Relaxed structures from a DFT study of perovskite CaTiO3 with 1 Sc for Ti and 1 interstitial H in 8 formula units; lowest arrangement found, stress-free

They can include metastable forms, forms that only their symmetry keeps from distorting, and reference structures, such as a clean host or a free molecule. Many lattices were held, and may come from another functional. Learned potentials proposed many of the starting structures, and made any amorphous part.

A crystal, started in the perovskite structure (8 Ca, 1 H, 24 O, 1 Sc and 7 Ti atoms), loosely relaxed in PBEsol with the lattice free:
41
Lattice="7.6555 -0.0007 0.0087 -0.0007 7.7327 -0.096 0.0087 -0.0962 7.6143" pbc="T T T"
O 6.044 5.505 -0.056
O 1.586 5.463 -0.049
O 2.426 2.228 0.076
Ca 0.004 7.483 0.051
Ca 7.641 3.755 0.25
O 0.015 1.716 1.425
O 2.233 7.705 1.503
O 5.443 0.001 1.625
O 3.83 5.471 1.64
Ti 1.873 5.701 1.814
Ti 5.772 5.715 1.828
Ti 1.885 1.83 1.896
Ti 5.747 1.845 2.006
O 7.65 6.147 2.049
O 6.058 3.861 2.144
O 1.617 3.862 2.167
O 3.88 2.089 2.531
Ca 3.795 7.585 3.364
Ca 3.8 4.149 3.619
O 1.492 1.573 3.727
O 2.176 6.057 3.732
O 5.447 6.055 3.739
O 6.228 1.622 3.783
Ca 0.03 3.597 3.908
Ca 0.028 7.504 3.936
H 3.951 1.88 4.249
O 3.928 1.488 5.179
O 2.277 3.875 5.349
O 7.636 5.504 5.293
O 5.396 3.83 5.357
Ti 5.771 5.64 5.615
Ti 1.952 5.734 5.648
Sc 1.897 1.868 5.73
Ti 5.872 1.815 5.82
O 6.091 -0.027 6.038
O 7.607 2.372 6
O 3.839 5.985 6.009
O 1.59 7.6 5.972
Ca 3.839 3.938 7.356
Ca 3.843 0.084 7.51
O 5.336 2.128 7.583

A crystal, started in the perovskite structure (8 Ca, 1 H, 24 O, 1 Sc and 7 Ti atoms), loosely relaxed in PBEsol with the lattice free:
41
Lattice="7.7334 -0.0915 0.0115 -0.0915 7.6039 -0.008 0.0116 -0.008 7.6661" pbc="T T T"
O 5.543 1.482 0.008
Ca 3.682 4.085 0.016
O 6.091 5.832 0.005
O 1.619 5.246 0.054
O 1.637 0.025 1.419
O -0.013 2.231 1.587
O 5.435 3.739 1.605
O 3.794 5.953 1.573
Ti 1.831 1.993 1.786
Ti 5.659 1.819 1.866
Ti 5.635 5.634 1.887
Ti 1.757 5.796 1.867
O 6.074 -0.058 2.208
O 3.837 1.554 2.205
O 7.654 5.342 2.246
O 2.154 3.764 2.327
H 1.901 0.448 3.729
O 2.036 6.407 3.724
O 1.547 1.404 3.773
O 5.958 2.18 3.833
Ca 3.947 3.527 3.83
Ca 0.111 3.659 3.813
O 5.341 5.44 3.81
Ca 4.095 7.436 3.844
Ca 7.516 7.176 3.852
O 2.111 3.704 5.224
O 3.802 1.546 5.434
O 7.546 5.297 5.375
O 6.059 -0.05 5.477
Ti 5.824 1.849 5.719
Sc 1.824 5.719 5.696
Ti 1.966 1.9 5.793
Ti 5.684 5.59 5.769
O 7.662 2.163 6.032
O 5.372 3.724 6.073
O 3.834 5.974 6.076
O 1.563 0.093 6.163
Ca 3.641 0.098 7.637
O 2.321 2.233 7.644
Ca 7.541 0.111 7.653
Ca 7.453 3.868 7.665

A crystal, started in the perovskite structure (8 Ca, 1 H, 24 O, 1 Sc and 7 Ti atoms), relaxed in PBEsol with the lattice free:
41
Lattice="7.7455 0.0946 -0.0071 0.0948 7.6059 -0.0083 -0.0071 -0.0083 7.6564" pbc="T T T"
O 6.03 1.63 0
O 1.53 2.298 0.001
Ca 4.165 4.023 0.003
Ca 0.166 4.139 -0.001
O 5.491 5.983 0
O 2.231 5.3 0.065
O 2.222 0.082 1.44
O 3.861 2.288 1.604
O 6.156 3.886 1.587
O 7.8 6.104 1.569
Ti 2.024 2.048 1.806
Ti 5.924 1.967 1.902
Ti 2.103 5.844 1.872
Ti 5.966 5.779 1.875
O 5.516 0.087 2.194
O 7.749 1.704 2.208
O 3.934 5.489 2.236
O 1.704 3.822 2.346
O 1.815 6.463 3.732
H 1.936 0.511 3.773
O 2.287 1.468 3.801
O 5.619 2.328 3.818
Ca 3.767 3.731 3.822
Ca 7.654 3.675 3.819
O 6.243 5.584 3.797
Ca 4.067 7.333 3.825
Ca 7.505 7.565 3.832
O 1.69 3.763 5.249
O 7.735 1.684 5.435
O 4.027 5.452 5.364
O 5.498 0.095 5.461
Ti 5.916 1.967 5.734
Sc 2.02 5.774 5.696
Ti 2.042 1.991 5.838
Ti 5.896 5.751 5.758
O 3.875 2.314 6.039
O 6.188 3.875 6.06
O 7.744 6.129 6.063
O 2.242 0.148 6.184
Ca 0.234 0.167 7.634
Ca 4.057 0.257 7.637

A crystal, started in the perovskite structure (8 Ca, 1 H, 24 O, 1 Sc and 7 Ti atoms), relaxed in r2SCAN+rVV10 with the lattice free:
41
Lattice="7.7426 0.0897 -0.0055 0.0898 7.6211 -0.0079 -0.0055 -0.0079 7.6748" pbc="T T T"
O 6.034 1.638 0.002
O 1.53 2.298 0.001
Ca 4.155 4.026 0.002
Ca 0.157 4.143 -0.001
O 5.5 5.982 0.001
O 2.225 5.318 0.069
O 2.224 0.081 1.458
O 3.859 2.29 1.607
O 6.157 3.887 1.604
O 7.793 6.111 1.584
Ti 2.019 2.051 1.803
Ti 5.92 1.968 1.908
Ti 5.947 5.785 1.883
Ti 2.088 5.851 1.884
O 5.513 0.083 2.191
O 7.751 1.698 2.217
O 3.936 5.497 2.235
O 1.702 3.826 2.341
O 1.81 6.428 3.739
H 1.93 0.579 3.786
O 2.299 1.497 3.811
O 5.614 2.313 3.827
Ca 3.767 3.739 3.831
Ca 7.65 3.688 3.829
O 6.23 5.592 3.808
Ca 4.051 7.357 3.836
Ca 7.507 7.569 3.839
O 1.686 3.767 5.276
O 7.736 1.678 5.448
O 4.026 5.457 5.39
O 5.493 0.091 5.484
Ti 5.913 1.966 5.749
Sc 2.016 5.782 5.715
Ti 5.89 5.759 5.769
Ti 2.038 1.996 5.859
O 3.875 2.317 6.054
O 6.19 3.875 6.061
O 7.736 6.138 6.071
O 2.248 0.15 6.183
Ca 0.226 0.156 7.654
Ca 4.057 0.243 7.657

A crystal, started in the perovskite structure (8 Ca, 1 H, 24 O, 1 Sc and 7 Ti atoms), relaxed in LDA with the lattice free:
41
Lattice="7.6513 0.0956 -0.0065 0.0956 7.5284 -0.0075 -0.0065 -0.0075 7.5806" pbc="T T T"
O 5.964 1.603 0
O 1.509 2.284 0
Ca 4.115 3.98 -0.004
Ca 0.168 4.11 -0.002
O 5.418 5.923 0.002
O 2.22 5.252 0.065
O 2.203 0.093 1.425
O 3.829 2.274 1.588
O 6.099 3.847 1.562
O 7.719 6.052 1.553
Ti 1.982 2.002 1.792
Ti 5.831 1.957 1.878
Ti 5.875 5.719 1.861
Ti 2.057 5.758 1.863
O 5.448 0.087 2.177
O 0.018 1.594 2.199
O 3.899 5.425 2.23
O 1.686 3.805 2.331
H 1.911 0.481 3.738
O 1.798 6.44 3.698
O 2.268 1.453 3.765
O 5.552 2.308 3.779
Ca 7.554 3.628 3.779
Ca 3.696 3.669 3.784
O 6.187 5.524 3.764
Ca 4.015 7.257 3.786
Ca 7.404 7.503 3.788
O 1.668 3.734 5.188
O 3.981 5.383 5.297
O 5.43 0.092 5.401
O 7.657 1.666 5.376
Sc 1.998 5.721 5.639
Ti 5.822 1.956 5.682
Ti 5.827 5.696 5.695
Ti 1.99 1.967 5.769
O 3.84 2.296 5.975
O 6.128 3.835 6.01
O 7.658 6.079 6.02
O 2.229 0.147 6.134
Ca 0.235 0.168 7.563
Ca 4.008 0.261 7.564
